Calculated properties

## cubic Cl₆KV (space group F-43m, no. 216)
PBEsol results
ΔHf: -1.28 eV atom⁻¹

## Ni5Al3 (space group Cmmm), +2% biaxial strain in the (100) plane
r2SCAN results
lattice constant a: 6.386 Å
b-axis lattice constant: 7.539 Å
c: 3.800 Å
crystal density: 6.797 g/cm3
mean nearest-neighbour distance: 2.426 Å
smallest first-neighbour distance of nickel: 2.376 Å
experiment: unstrained Ni5Al3 (Cmmm): density 6.7 g/cm³